Computed values

At the TM level, Mg2Ge3 (C2/m) shows a density of states within about 0.2 eV of the Fermi level of 0.442 states/eV per atom.